First-principles data

With RPBE on r²SCAN geometries, we obtain for Ir at an Pd site in a-Pd78Cu6Si16 (sample mean, one value per site) (remark: not checked against measurements; a learned potential made the glass; sites were chosen for an easy hop of the host's atom) an E_bind to an adjacent Pd vacancy (> 0 for attraction) of -0.06 eV and a ΔE‡ for the hop into a neighboring Pd vacancy of 0.45 eV.